{"formula": "Li₄SSe", "sg": "P4/mmm, #123", "xc": "DFT-LDA", "mh* (harmonic average over directions) [m0]": 0.662}
{"formula": "Sn₂O₃", "sg": "R-3, #148", "xc": "r2SCAN+rVV10", "mh* (harmonic average over directions) [m0]": 0.653}